DFT results

SnTaO3 [C2, #5], interstitial H (H_i) | r2SCAN with HSE06 band edges | trap level E_t − E_v (+1/0) 0.06 eV | trap depth E_c − E_t (+1/0) 0.00 eV
Zn2GeSiN4 [P2_1, #4], (10-1) surface, outermost layer N (out of ZnN), subsurface Zn (out of ZnN) and Zn, from the bulk band edges | DFT-HSE06 | VBM depth below vacuum 7.0 eV
Rb2NbF6 [P-3m1, #164], (01-11) surface, outermost layer 2 F, subsurface F, from the bulk band edges | DFT-HSE06 | VBM depth below vacuum 4.8 eV
scheelite-type rubidium perrhenate, (101) surface, outermost layer Rb, subsurface O | DFT-r2SCAN | average surface stress (f_xx + f_yy)/2 (positive in tension) 0.0 N/m